Calculated properties

formula	space group	system	functional	remark	result
β-Si3N4(0001) substrate with reactive-site densities of 6.0 NH2/nm² and 6.0 NH/nm²	-	reaction Hf-N-H* + AlCl3 → Hf-N-AlCl2* + HCl (next cycle's ligand exchange; following N-H* + HfCl4 → N-HfCl3* + HCl and then N-HfCl3* + NH3 → N-HfCl2(NH2)* + HCl and then N-HfCl2(NH2)* + NH3 → N-HfCl(NH2)2* + HCl and then N-HfCl(NH2)2* + NH3 → N-Hf(NH2)3* + HCl; the grafted Hf is bonded to one N and two NH2 of the surface), in-plane supercell area 1.50 nm²	transition-state theory on RPBE//r2SCAN+rVV10	r2SCAN+rVV10 missed its lab check on barriers; the products lie above the transition state; the saddle may be that of another motion	log10(k/s⁻¹) from the adsorbed state at 100 °C 2.0; log10(k/s⁻¹) from the adsorbed state at 200 °C 4.4; log10(k/s⁻¹) from the adsorbed state at 300 °C 6.0; log10(k/s⁻¹) from the adsorbed state at 400 °C 7.1
an O vacancy in amorphous InGaZnO4 of low density (5.53 g/cm³)	-	168-atom sample no. 6, Fermi level at the conduction band minimum, against ½O2	DD-PBE0	a learned potential made the glass; not checked against measurements	formation energy at the most stable site in charge state 0 2.27 eV
(101) face of alpha-cristobalite SiO2 carrying 4.9 hydroxyls per square nanometre as single silanols	-	Cl atom (in AlClH2N; bonded to Al) of the adsorbed product of the step O-AlCl2* + NH3 → O-AlCl(NH2)* + HCl (earlier: AlCl3 monomer binds at O-H and loses Cl as HCl), surface coverage 0.61 nm⁻²	PBEsol ΔSCF on r2SCAN+rVV10 geometries	its lab check passed, but had no case like this; the product may have lower forms	Cl 2p3/2 BE (vs. E_vac of the adsorbate-free surface, one-point calibration to experiment) 205.08 eV
Si(100)-(2×1):H with one H bonded to each Si of every dimer	-	band of the symmetric C-H stretch of CH3 bonded to Si (3 modes per cell) at the reacting site after the step Si-H* + SiMe3Cl → Si-SiMe3* + HCl, 1.2 nm² per periodic cell	PBEsol	the product may have lower forms	bond length averaged over the stretching bonds 1.104 Å
beta-Ga2O3	C2/m	N on O's site, in its lowest form at each charge	r2SCAN	the supercell may bias an open shell's anisotropy; not checked against measurements	slope of the defect formation energy versus biaxial strain in the (001) plane (tensile positive) for charge state 0 -65 meV/%; strain derivative of the defect formation energy under uniaxial tension along [100], charge state 0 -18 meV/%
amorphous Ga-Zn oxide (Ga:Zn = 5:1)	-	O atom (bonded to 2 Ga and 1 Zn; 3.07 Å from the defect) at an O vacancy holding one H (charge +1; as H on metal; the missing O was bonded to 3 Ga; nearest metals Ga at 2.0 Å, Ga at 2.4 Å, Ga at 2.5 Å, Ga at 3.1 Å and Zn at 3.5 Å)	LAK on r2SCAN geometries	such values missed their lab check; a learned potential made the glass	NQCC C_Q for ¹⁷O 5.24 MHz
(3 3 10)[1-10] symmetric tilt boundary of C11b-WSi2	-	-	r2SCAN	not checked against measurements	work of separation 3.50 J/m²
C-decorated Σ7(321)/[-111] STGB in fcc-Rh	-	interstitial solute, N/A = 3.7 nm⁻²	LAK + Landauer transport	the same calculation in r2SCAN missed its lab check on pure metals' clean boundaries; may not be converged	solute-induced increase in specific grain boundary resistance -0.004 fΩ m²; area-normalized resistance 0.491 fΩ m²; average probability of electron reflection 53.3 %; ballistic Landauer conductance per unit area 1.086 ×10¹⁵ S/m²